| compound | space group | case | theory | E_surf [J/m2] |
|---|---|---|---|---|
| tetragonal CoNiAl2(100) | I4/mmm | slab thickness = 6.1 Å | DFT-PBE | 1.75 |
| D022 TaAl3(100) | I4/mmm | slab thickness = 3.9 Å | PET-OMat-S (machine-learned potential) | 1.85 |